Within r²SCAN, IrBa3N3 (P63/m) is found to have a magnetic moment of 0.0 μB per atom.